Computed values

## palmierite-type Ba3Nb2O8
PBE results
calculated VBM–CBM gap: 4.56 eV

## HgZn7SeTe7 (Pm), +1% uniaxial strain parallel to [001]
PBEsol results
calculated VBM–CBM gap: 0.41 eV

## CoAuSb4 (C2/m)
vdW-DF2 results
calculated VBM–CBM gap: 0.00 eV

## YLuAl2O6 (I-42m), at 5 GPa
r²SCAN results
calculated VBM–CBM gap: 4.36 eV